DFT results

At the DFT-LDA level, Nb2CPb (#194) shows a density of states within about 0.2 eV of the Fermi level of 0.456 states/eV per atom.
At the HSE06 hybrid DFT level, ordered Sc0.5Ga0.5N (#156) shows a computed band gap of 3.29 eV.
At the vdW-DF2 level, antimony(III) sulfide (#166) (remark: without LO-TO splitting) shows a top optical phonon of 257 cm-1.
According to DFT (PBEsol), CdMgGe (#119) has a density of states within about 0.2 eV of the Fermi level of 0.461 states/eV per atom and a mean Fermi velocity of 8.651 10⁵ m/s.
At the DFT (PBEsol) level, L11 CuNi (#166) shows a lattice constant a of 2.472 Å, a lattice constant c of 12.20 Å, a density of 9.437 g/cm³, a mean distance to the nearest neighbour of 2.472 Å and a shortest distance from Ni to another atom of 2.472 Å.
At the PBE+D3(BJ) level, SnSe2 (Ibam) (+1% uniaxial strain along [100]) shows an energy relative to the unstrained cell of 0.071 meV/atom and a uniaxial stress, positive in tension of 0.088 GPa.
According to DFT-LDA, Ge2Ga2Te5 (#164) (-1% biaxial strain in the (0001) plane) has a volume of 25.6 Å³/atom.
At the DFT (PBE) level, TaLaBa2O6 (#148) (at 16 GPa) shows a volume of 14.9 Å³/atom.
At the PET-OMat-S (machine-learned potential) level, Ni2Co2Fe3Mn (#69) (-1% biaxial strain in the (001) plane) shows an energy relative to the unstrained cell of 2.147 meV/atom and a mean in-plane stress, positive in tension of -3.028 GPa.
At the r²SCAN+rVV10 level, CoFe6Mn (#139) (remark: doubtful) shows a volume of 11.8 Å³/atom.
At the LDA (VWN) level, GaCu6Ge (#25) shows a density of states within about 0.2 eV of the Fermi level of 0.279 states/eV per atom.
At the r2SCAN meta-GGA level, hafnium(IV) silicate (#164) (remark: doubtful: it includes the strain energy of another functional's geometry) shows an energy of formation of -3.13 eV/atom. In experiments on HfSiO4 (hafnon (zircon structure), I41/amd), the formation enthalpy is -2050.6 kJ/mol (298 K, drop solution calorimetry).